crystal  case  functional  remark  log10 of the net rate per site in s⁻¹, ignoring competing reactions (150 °C)  log10 of the net rate per site in s⁻¹, ignoring competing reactions (250 °C)  log10 of the net rate per site in s⁻¹, ignoring competing reactions (350 °C)
Co native oxide surface model: wurtzite CoO(0001), 5.7 OH/nm², all bridging  reaction HfCl4 → HfCl3* + Cl* at a full inhibitor layer of butylphosphonic acid (bound by BuPO3H2 → PC4H10O3* + H*; 2.8 per nm²), less one molecule per cell,, 1.40 nm² cell, gas at 10 Pa  transition-state theory on rev-vdW-DF2//r²SCAN+rVV10  not checked against measurements; from a constrained structure, not a true saddle; in the adsorbed product the ligand only bridges to the surface; no saddle was found; the product can fall back, so it assumes a further step that takes 1 s; this method nearly closes the oxide's gap; with estimated vibrations  -1.4  -1.0  -0.6